First-principles data

According to DFT (r2SCAN), orthorhombic LaGdPdTe3 in Cmcm has a net spin moment of 1.17 Bohr magnetons per atom.
At the DFT (r2SCAN) level, rhombohedral Ba2Ru3Zn14 in R-3m shows a net spin moment of 0.12 Bohr magnetons per atom.